{"compound": "manganese ditelluride (MnTe₂)", "space_group": "P3̄m1, trigonal", "system": "Al(Mn) defect, 1 in 9", "method": "r2SCAN+rVV10", "unit cell dimension a [angstrom]": 3.916, "unit cell dimension c [angstrom]": 5.986, "mean dopant–neighbour distance over the 6 closest atoms [angstrom]": 2.749, "volume change per atom [%]": 0.851}
{"compound": "Ni₂AlO₄ (nickel aluminum oxide)", "space_group": "I4₁/amd, tetragonal", "system": "Si(Al) defect, 1 in 4", "method": "DFT-r2SCAN", "unit cell dimension a [angstrom]": 5.706, "unit cell dimension c [angstrom]": 8.106, "mean dopant–neighbour distance over the 4 closest atoms [angstrom]": 1.655, "volume change per atom [%]": -0.366}